Computed values

| compound | symmetry | case | theory | remark | result | experiment |
|---|---|---|---|---|---|---|
| Al₅Mn₂Sc | I4/mmm | (100) surface plane, 9.8 Å thin film | HSE | - | workfunction 4.28 eV | - |
| orthorhombic NiSiTi | Pnma | neutral antisite nickel on the titanium sublattice, 24-atom supercell, referenced to the pure elements | MACE-MPA-0 (machine-learned potential) | - | ΔEf 1.58 eV | - |
| AuMn₂S₄ | Fd3̄m | silver substituting for gold, 1-in-4 replacement | HSE | - | total spin magnetic moment of the cell 27.99 μB; highest spin magnetic moment among all atomic sites 3.741 μB | - |
| Cd₂Cs₂OSe₂ | C2/m | (010) surface plane, 10.8 Å thin film | GGA-PBEsol | - | calculated minimum direct band gap 1.670 eV | - |
| YSc8 | I4/mmm | - | PET-OMat-S (machine-learned potential) | - | bulk modulus B0 47 GPa | - |
| AgPdY₂ | P4/mmm | neutral carbon interstitial defect, 32-atom simulation cell | r²SCAN | - | average DOS within approximately ±0.4 eV of the Fermi level 0.633 states/eV per atom | - |
| NbRuGe | P-6m2 | (11-20) surface, 10.6 Å film | HSE | doubtful: it includes the strain energy of another functional's geometry | surface energy γ 2.57 J/m² | - |
| In₂PdPt₂SnY₃ | Amm2 | (010) surface plane, 19.9 Å thin film | GGA-PBEsol | - | surface energy γ 1.60 J/m² | - |
| Pt₄S₃Se₇Ti | P3m1 | - | r2SCAN+D3(BJ) | - | cell parameter a 3.643 angstrom; unit-cell edge length c 27.08 angstrom | - |
| La2NiGa6 | Fm-3m | (111) surface, 15.3 Å film | HSE | doubtful: it includes the strain energy of another functional's geometry | surface energy γ 1.18 J/m² | - |
| CuAu-ordered copper indium sulfide | P4̄m2 | - | GGA-PBEsol | - | reflectance at 589 nm 27.16 %; n(589 nm) 2.895; extinction coefficient k at 589 nm 0.852; n(193 nm) 1.839; extinction coefficient k at 193 nm 1.734 | CuInS2 (chalcopyrite, I-42d): refractive index = 2.6 |
| Ir₅Nb₄ | I4/mmm | - | r2SCAN+SOC | doubtful: it includes the strain energy of another functional's geometry | formation enthalpy -0.55 eV per atom | - |
| hexagonal close-packed barium | - | (0001) surface plane, 10.7 Å thin film | MS-PBEl | - | average DOS within approximately ±0.2 eV of the Fermi level 2.267 states/eV per atom | - |
| FeIr5 | Cm | - | HSE | - | calculated band-gap energy 0.00 eV | - |
| CdLi₄P₂ | R3̄m | neutral antisite phosphorus on the cadmium sublattice, 28-atom simulation cell | SCAN | - | total spin magnetic moment of the cell 1 μB; highest spin magnetic moment among all atomic sites 0.171 μB | - |
| MgSc₂Zn | P4mm | - | r²SCAN | - | formation enthalpy -0.15 eV per atom | - |